Computed values

With r2SCAN+rVV10, we obtain for N2O adsorbed on α-cristobalite SiO2(101) with 2.4 OSiMe3 and 2.4 OH per nm² (coverage 0.61 per nm², reacted: CH3N2O (with CH3 from the surface, on Si)) (remark: not checked against measurements; one of several forms of this termination; other products may be lower) a reactive adsorption energy from the gas (negative if exothermic) of -0.63 eV.
With rev-vdW-DF2//r2SCAN+rVV10, we obtain for CF3COOH on an amorphous Al2O3 film surface with [OH] = 7.2 nm⁻² (coverage 0.90 per nm², reacted: split into C2O2F3 (on Al) and H (on O), 1 O-H bond opened) (remark: not checked against measurements; one small patch, and a learned potential made the glass; the surface is metastable, as it has a lower form; other products may be lower) a reactive adsorption energy from the gas (negative if exothermic) of -1.55 eV.
Calculations on WF6 adsorbed on bare β-Si3N4(0001) (coverage 0.67 per nm², reacted: split into WF4 (on N and Si) and 2 × F (on Si), 2 W-F bonds opened) with r2SCAN+rVV10 (remark: not checked against measurements; the surface is metastable, as it has a lower form) yield a reactive adsorption energy from the gas (negative if exothermic) of -6.56 eV.
With RPBE-D3//r2SCAN+rVV10, we obtain for HCl adsorbed on the clean, buckled-dimer Ge(100)-p(2×2) surface (coverage 0.78 per nm², reacted: split into Cl (on Ge) and H (on Ge), 1 Cl-H bond opened) (remark: the same calculation in r2SCAN+rVV10 missed its lab check; other products may be lower) a reactive adsorption energy from the gas (negative if exothermic) of -1.52 eV.
With r2SCAN+rVV10, we obtain for MeSO3H adsorbed on Si(100)-(2×1), with one OH and one H on each dimer, and every OH on the same side of the row (coverage 0.85 per nm², reacted: split into CH4SO2 (unbound) and O (on Si), 1 S-O bond opened) (remark: not checked against measurements; other products may be lower) a reactive adsorption energy from the gas (negative if exothermic) of -2.46 eV.
Calculations on EtSH adsorbed on bare Rh(111) (coverage 1.01 per nm², reacted: split into C2H5S (on Rh) and H (on Rh), 1 S-H bond opened) with vdW-DF2 (remark: the same calculation in r2SCAN+rVV10 missed its lab check; other products may be lower) yield a reactive adsorption energy from the gas (negative if exothermic) of -1.61 eV.
With vdW-DF2, we obtain for InCl3 adsorbate on the clean (111) surface of iridium (coverage 0.98 per nm², reacted: split into InCl2 (on Ir) and Cl (on Ir), 1 In-Cl bond opened) (remark: the same calculation in r2SCAN+rVV10 missed its lab check; counts from the monomer, though the vapour can be largely dimers; other products may be lower) a reactive adsorption energy from the gas (negative if exothermic) of -1.83 eV.
With rev-vdW-DF2//r2SCAN+rVV10, we obtain for clean monoclinic ZrO2(-111) substrate after SiH4 adsorption (coverage 0.75 per nm², reacted: split into SiH3 (on O) and H (on Zr), 1 Si-H bond opened) (remark: not checked against measurements; other products may be lower) a reactive adsorption energy from the gas (negative if exothermic) of -0.59 eV.
With HSE06-D3//r2SCAN+rVV10, we obtain for clean monoclinic HfO2(-111) substrate after Si2Cl6 adsorption (coverage 0.76 per nm², reacted: split into Si2Cl4 (on Hf and O) and 2 × Cl (on Hf), 2 Si-Cl bonds opened) (remark: not checked against measurements; other products may be lower) a reactive adsorption energy from the gas (negative if exothermic) of -4.55 eV.
With HSE06-D3//r2SCAN+rVV10, we obtain for Si2Cl6 adsorption complex on hydroxylated wz-ZnO(10-10) (3.0 terminal OH/nm², 3.0 bridging OH/nm², 3.0 H2O/nm²) (coverage 0.75 per nm², reacted: split into Si2Cl5 (on O) and Cl (unbound), 1 Si-Cl bond opened) (remark: not checked against measurements; other products may be lower) a reactive adsorption energy from the gas (negative if exothermic) of -2.13 eV.
Calculations on NMe3 adsorbed on Co(0001), with a full layer of H in fcc hollows (coverage 1.19 per nm², reacted: C3H10N (with H from the surface, unbound)) with vdW-DF2 (remark: not checked against measurements; other products may be lower) yield a reactive adsorption energy from the gas (negative if exothermic) of -0.36 eV.
With ωB97M-V//r2SCAN+rVV10, we obtain for atomic O adsorbed on diamond(100)-(2×1), with one H on each dimer atom (coverage 0.99 per nm², reacted: OH (with H from the surface, on C)) (remark: not checked against measurements) a reactive adsorption energy from the gas (negative if exothermic) of -4.53 eV and a reactive adsorption energy (against half a free O2 molecule) of -1.86 eV.